DFT results

* SbSiTe3 in R-3, no. 148: r²SCAN directionally averaged high-frequency permittivity 15.60, mean static relative permittivity ε$_s$ 32.5, average polar optical phonon (POP) energy 17 meV, average phonon energy 17 meV
* K$_3$O(NO$_2$) in #108: r²SCAN directionally averaged high-frequency permittivity 5.19
* Wadsley–Roth Nb$_9$O$_{21}$(PO$_4$) in #82: r²SCAN directionally averaged high-frequency permittivity 4.98
* GeTe in #62: r²SCAN directionally averaged high-frequency permittivity 17.80, mean static relative permittivity ε$_s$ 23.6, average polar optical phonon (POP) energy 21 meV, average phonon energy 14 meV; vs measured: GeTe (R3m): electronic permittivity = 36 (295 K)
* Cu$_2$HgSiSe$_2$S$_2$ in #42: r²SCAN directionally averaged high-frequency permittivity 9.54
* Mg$_5$TeSe$_4$ in #156: r2SCAN+rVV10 and r2SCAN directionally averaged high-frequency permittivity 4.43
* Bi$_2$TeSe$_2$ in #160: r2SCAN+rVV10 and r2SCAN directionally averaged high-frequency permittivity 18.01
* CuCd2InS4 in I-42m: r²SCAN directionally averaged high-frequency permittivity 7.19
* Ru$_2$Si$_3$ in #60: r²SCAN directionally averaged high-frequency permittivity 18.67
* BiTa$_3$O$_9$ in #11: r²SCAN directionally averaged high-frequency permittivity 5.51
* AgInSeS in #9: r2SCAN+rVV10 and r2SCAN directionally averaged high-frequency permittivity 7.41
* PrCuO$_2$ in #166: r²SCAN directionally averaged high-frequency permittivity 4.60, mean static relative permittivity ε$_s$ 11.8, average polar optical phonon (POP) energy 45 meV, average phonon energy 35 meV
* BiSiTe$_3$ in #162: r²SCAN directionally averaged high-frequency permittivity 13.20, mean static relative permittivity ε$_s$ 25.8, average polar optical phonon (POP) energy 15 meV, average phonon energy 17 meV
* SrPdF4 in I4/mcm: r²SCAN (remark: By 300 K the gap moves by over half of itself, which is too much for a theory of second order) directionally averaged high-frequency permittivity 2.60, mean static relative permittivity ε$_s$ 5.8, average polar optical phonon (POP) energy 40 meV, average phonon energy 31 meV
* SrAgRhF$_6$ in #149: r²SCAN directionally averaged high-frequency permittivity 2.54
* BaAs$_2$ in #7: r2SCAN+rVV10 and r2SCAN directionally averaged high-frequency permittivity 12.04